Computed values

NaCuHgSnSSe3 [P1]
functional: HSE06 hybrid DFT
formation energy: -0.55 eV per atom